DFT results

compound; system; method; remark; energy of the heaped or upright form less the flat-lying form [eV]
a 2-atom Ru cluster on TiN(111), with a full layer of O in the places of the next N, and H on one O in three; unreacted with the surface; PBEsol; "the same calculation in r2SCAN+rVV10 missed its lab check; rests on an intact structure that is metastable against reacting with the surface; an idealized termination"; -0.12
Cu2 cluster on freestanding monolayer MoS2 with one in 16 top S atoms missing; non-reacted adsorption configuration; PBEsol; "the same calculation in r2SCAN+rVV10 missed its lab check; only one of the forms has an atom in the vacancy; a much lower form may have been missed"; 1.59
Ru_2 cluster on α-cristobalite SiO2(101) with 4.9 single silanols per nm²; non-reacted adsorption configuration; rev-vdW-DF2; "the same calculation in r2SCAN+rVV10 missed its lab check; rests on an intact structure that is metastable against reacting with the surface; the flat form isn't level"; -0.02
a 4-atom Ta cluster on bare α-Al2O3(0001); unreacted with the surface; r2SCAN+rVV10; "this method missed its lab check; the flat form isn't level"; 0.61